Simulation summary

At the DFT-LDA level, Zr3Sc6SO2 (space group C2/m, no. 12) (remark: doubtful: it includes the strain energy of another functional's geometry) shows a ΔE_f of -1.4 eV/atom.

At the r²SCAN level, Zn2CaSi2 (space group I4/mmm, no. 139) shows a ΔE_f of -0.3 eV/atom.

At the rVV10 level, PtOF2 (space group Pca2_1, no. 29) shows a ΔE_f of -1.1 eV/atom.

At the vdW-DF3-opt2 level, Au4Pt5 (space group I4/mmm, no. 139) (remark: doubtful: it includes the strain energy of another functional's geometry) shows a ΔE_f of 0.1 eV/atom.

According to HSE, Ti4GeN3 (space group P63/mmc) has a ΔE_f of -1.6 eV/atom.

According to SevenNet-0 (machine-learned potential), RuSbP (space group Pmn21) has a ΔE_f of -0.4 eV/atom.

At the PET-OMat-S (machine-learned potential) level, Ni2V5Ta (space group P-4m2, no. 115) shows a ΔE_f of -0.1 eV/atom.

According to GGA-PBEsol, Ni3Ca2O8 (space group C2/m, no. 12) has a ΔE_f of -1.6 eV/atom.